Calculations on Sc<sub>2</sub>LiAgSe<sub>4</sub> (scandium lithium silver selenide) (Ima2, no. 46) with r2SCAN yield a theoretical smallest direct gap of 0.992 eV. Calculations on CoCsS2 (#160) (keeping the CsIrS2 lattice) with rVV10 yield a theoretical smallest direct gap of 0.750 eV. With HSE06, we obtain for K<sub>2</sub>Sb<sub>2</sub>SSe<sub>3</sub> (P1, no. 1) (at 6 GPa) a theoretical smallest direct gap of 1.452 eV and a hole mass (harmonic mean over directions) of 0.511 m_e. With HSE06, we obtain for CdHg<sub>3</sub>Te<sub>4</sub> (cadmium mercury telluride) (I-42m, no. 121) ((100)-plane biaxial strain: -2%) a theoretical smallest direct gap of 0.281 eV, an energy relative to the unstrained cell of 4.324 meV/atom and a mean in-plane stress, positive in tension of -0.952 GPa. Calculations on Zn<sub>3</sub>MgS<sub>2</sub>Te<sub>2</sub> (R3m, no. 160) with HSE06 yield a theoretical smallest direct gap of 1.421 eV. Calculations on B2 CaO (at 6 GPa) with rSCAN yield a theoretical smallest direct gap of 3.634 eV. Experiment gives CaO (phase not stated) at ambient pressure a smallest direct gap of 6.88 eV (2 K, at X). Calculations on Li3NbO4 (I-43m) with DD-RSH-CAM yield a theoretical smallest direct gap of 7.107 eV and a median energy of the optical transitions of 11.94 eV. Calculations on MgCd<sub>2</sub>HgS<sub>4</sub> (magnesium cadmium mercury sulfide) (I-42m, no. 121) (+1.6% strain along the [100] axis, no transverse cell relaxation) with HSE06 yield a theoretical smallest direct gap of 2.161 eV, a median energy of the optical transitions of 6.947 eV, an energy relative to the unstrained cell of 1.215 meV/atom and a uniaxial stress, positive in tension of 1.153 GPa. Calculations on TiSHCl (R3m, no. 160) with HSE06+D3 yield a theoretical smallest direct gap of 2.341 eV and a hole mass (harmonic mean over directions) of 0.928 m_e. With LAK, we obtain for RbKSnCl6 (I-4) a theoretical smallest direct gap of 3.360 eV. With PBEsol, we obtain for LiGeP (P6<sub>3</sub>mc, no. 186) a theoretical smallest direct gap of 1.481 eV. With SCAN, we obtain for ScC<sub>3</sub>O<sub>6</sub>H<sub>3</sub> (R3m, no. 160) a theoretical smallest direct gap of 4.063 eV. Calculations on Y<sub>2</sub>ScInN<sub>4</sub> (yttrium scandium indium nitride) (Pmmm, no. 47) with r2SCAN+rVV10 yield a theoretical smallest direct gap of 1.105 eV. Calculations on Hf2Ag2ZnF14 (C2/m) (at 7.5 GPa) with r2SCAN50 yield a theoretical smallest direct gap of 3.494 eV. Calculations on C<sub>14</sub>H<sub>12</sub>O<sub>8</sub>S<sub>4</sub> (P-1, no. 2) (+2.4% strain applied along the [100] axis) with HSE06+D3(BJ) yield a theoretical smallest direct gap of 1.670 eV and a hole mass (harmonic mean over directions) of 2.206 m_e. With SCAN, we obtain for GaAlBAs3 (Cm) a theoretical smallest direct gap of 1.281 eV.